{"formula": "clean (111) surface of copper", "case": "reaction HfCl4 → HfCl3* + Cl* at a full inhibitor layer of 1,2,4-triazole (bound by triazole → C2H2N3* + ½ H2; 5.4 per nm²), 1.48 nm² cell", "xc": "r²SCAN+rVV10", "remark": "not checked against measurements; from a constrained structure, not a true saddle; the inhibitors move aside, over an unknown barrier", "transition-state energy referenced to the reactants at infinite separation [eV]": -1.39, "ETS − EIS, with the adsorbed state as initial state (IS) [eV]": 0.28, "ΔETS = ETS(with inhibitor) − ETS(without inhibitor), best site on each surface [eV]": -0.28}
{"formula": "amorphous HfO2 with 6.7 OH/nm²", "case": "reaction O-H* + Hf(MeCp)2Me(OMe) → O-Hf(MeCp)2Me* + MeOH (Hf(MeCp)2Me(OMe) = methoxo(methyl)bis(methylcyclopentadienyl)hafnium) at a full inhibitor layer of aniline (bound by aniline + OH* → C6H6N* + H2O; 4.2 per nm²), 1.19 nm² cell", "xc": "r²SCAN+rVV10", "remark": "not checked against measurements; a surface atom is drawn up, over an unknown barrier; from a constrained structure, not a true saddle; one patch of a glass that a learned potential made", "transition-state energy referenced to the reactants at infinite separation [eV]": 2.94, "ETS − EIS, with the adsorbed state as initial state (IS) [eV]": 3.75, "ΔETS = ETS(with inhibitor) − ETS(without inhibitor), best site on each surface [eV]": 3.65}
{"formula": "bare Ru(0001)", "case": "reaction Hf(OtBu)4 → C16H35HfO4* + H* (by C-H scission; Hf(OtBu)4 = tetrakis(tert-butoxo)hafnium) at a full inhibitor layer of acetic acid (bound by AcOH → C2H3O2* + ½ H2; 7.6 per nm²), less one molecule per cell,, 1.57 nm² cell", "xc": "optB88-vdW//r²SCAN+rVV10", "remark": "not checked against measurements", "transition-state energy referenced to the reactants at infinite separation [eV]": 1.26, "ETS − EIS, with the adsorbed state as initial state (IS) [eV]": 2.27, "ΔETS = ETS(with inhibitor) − ETS(without inhibitor), best site on each surface [eV]": 2.98, "reaction energy to the adsorbed products, relative to the separated reactants [eV]": 0.87}
{"formula": "non-crystalline Si3N4 with 4.3 surface NH2 and 4.3 surface NH per square nanometer", "case": "reaction N-H* + Hf(NEtMe)4 → N-Hf(NEtMe)3* + HNEtMe (Hf(NEtMe)4 = tetrakis(ethylmethylamido)hafnium) at a full inhibitor layer of acetic acid (bound by AcOH + NH2* → C2H3O2* + NH3; 4.3 per nm²), 1.16 nm² cell", "xc": "r²SCAN+rVV10", "remark": "not checked against measurements; its edge-sharing tetrahedra may be unusually reactive; one patch of a glass that a learned potential made; the slab has a lower form", "transition-state energy referenced to the reactants at infinite separation [eV]": 0.85, "ΔETS = ETS(with inhibitor) − ETS(without inhibitor), best site on each surface [eV]": 1.61, "reaction energy to the adsorbed products, relative to the separated reactants [eV]": 0.36, "ΔE, separated reactants → separated products [eV]": -0.32}
{"formula": "TiN(111), with a full layer of O in the places of the next N, and H on one O in three", "case": "reaction [C5H13O2Si]* + Ru(tmm)(CO)3 → [C5H13O2Si]Ru(tmm)(CO)2* + CO (Ru(tmm)(CO)3 = tricarbonyl(trimethylenemethane)ruthenium) at a full inhibitor layer of trimethoxy(propyl)silane (bound by Si(nPr)(OMe)3 + H* → SiC5H13O2* + CH4O; 1.8 per nm²), 1.62 nm² cell", "xc": "r²SCAN+rVV10", "remark": "not checked against measurements", "transition-state energy referenced to the reactants at infinite separation [eV]": 1.49, "ETS − EIS, with the adsorbed state as initial state (IS) [eV]": 2.13, "reaction energy to the adsorbed products, relative to the separated reactants [eV]": 1.11, "ΔE, separated reactants → separated products [eV]": 1.31}
{"formula": "amorphous SiO2 with 4.1 OH/nm²", "case": "reaction [CH3O3S]* + MoCl5 → Cl* + [CH3O3S]MoCl4 at a full inhibitor layer of methanesulfonic acid (bound by MeSO3H + OH* → CH3SO3* + H2O; 3.4 per nm²), 1.45 nm² cell", "xc": "HSE06-D3(BJ)//r²SCAN+rVV10", "remark": "not checked against measurements; a structure isn't fully relaxed; from a constrained structure, not a true saddle; one patch of a glass that a learned potential made; the slab has a lower form", "transition-state energy referenced to the reactants at infinite separation [eV]": 0.41, "ETS − EIS, with the adsorbed state as initial state (IS) [eV]": 1.22}
{"formula": "bare W(110)", "case": "reaction [CHO2]* + Hf(NMe2)4 → NMe2* + [CHO2]Hf(NMe2)3* (Hf(NMe2)4 = tetrakis(dimethylamido)hafnium) at a full inhibitor layer of HCOOH (bound by HCOOH → CHO2* + ½ H2; 7.4 per nm²), 1.48 nm² cell", "xc": "rev-vdW-DF2//r²SCAN+rVV10", "remark": "not checked against measurements; from a constrained structure, not a true saddle", "transition-state energy referenced to the reactants at infinite separation [eV]": 4.30, "ETS − EIS, with the adsorbed state as initial state (IS) [eV]": 5.28}
{"formula": "pristine NiAl(110)", "case": "reaction MoO2Cl2 → MoO2Cl* + Cl*, 0.92 nm² cell", "xc": "optB88-vdW//r²SCAN+rVV10", "remark": "r2SCAN+rVV10 missed its lab check on barriers; a higher saddle may lie on the way", "transition-state energy referenced to the reactants at infinite separation [eV]": -2.31}
{"formula": "amorphous Al2O3 with 7.2 OH/nm²", "case": "reaction O-H* + Hf(NMe2)4 → O-Hf(NMe2)3* + HNMe2 (Hf(NMe2)4 = tetrakis(dimethylamido)hafnium) at a full inhibitor layer of bis(dimethylamino)dimethylsilane (bound by SiMe2(NMe2)2 + H* → SiC4H12N* + C2H7N; 1.8 per nm²), 1.11 nm² cell", "xc": "optB88-vdW//r²SCAN+rVV10", "remark": "not checked against measurements; one patch of a glass that a learned potential made; the slab has a lower form; the top may be a constrained point on the way into the layer", "transition-state energy referenced to the reactants at infinite separation [eV]": -0.49, "ETS − EIS, with the adsorbed state as initial state (IS) [eV]": 0.37}
{"formula": "clean (110) surface of molybdenum", "case": "reaction Mo(NMe2)4 → Mo(NMe2)3* + NMe2* (Mo(NMe2)4 = tetrakis(dimethylamido)molybdenum), 1.12 nm² cell", "xc": "optB88-vdW//r²SCAN+rVV10", "remark": "r2SCAN+rVV10 missed its lab check on barriers; a higher saddle may lie on the way; other bonds change too", "transition-state energy referenced to the reactants at infinite separation [eV]": -3.83}
{"formula": "amorphous TiO2 with 4.1 OH/nm²", "case": "reaction Ru(tmm)(CO)3 → Ru(tmm)(CO)2* + CO (Ru(tmm)(CO)3 = tricarbonyl(trimethylenemethane)ruthenium) at a full inhibitor layer of trimethoxy(propyl)silane (bound by Si(nPr)(OMe)3 + H* → SiC5H13O2* + CH4O; 2.0 per nm²), less one molecule per cell,, 1.46 nm² cell", "xc": "rev-vdW-DF2//r²SCAN+rVV10", "remark": "not checked against measurements; an unconfirmed saddle; one patch of a glass that a learned potential made", "transition-state energy referenced to the reactants at infinite separation [eV]": 1.37, "ETS − EIS, with the adsorbed state as initial state (IS) [eV]": 2.04, "ΔETS = ETS(with inhibitor) − ETS(without inhibitor), best site on each surface [eV]": 0.31}
{"formula": "amorphous SiCN:H with a hydrogen content of 39 at.% (simulation cell Si36N22C28H54)", "case": "reaction Si-CH3 + HBr → Si-Br + CH4 of one molecule with one Si-CH3 bond, at one 1.88 Å bond picked for a low transition state, with the attacked Si bonded to 1 N and 3 C, and the leaving C to 3 H and 1 Si at angles of 106°, 112° and 116° to the bond", "xc": "r²SCAN+rVV10", "remark": "barely checked against measurements; the glass is a bond-switching model; probably about 0.2 eV too low, to judge by coupled cluster on molecules", "relative TS energy ΔETS (w.r.t. the gas-phase reactant and guest-free glass) [eV]": 0.62, "energy barrier relative to the most stable pre-reaction complex at the bond [eV]": 0.54}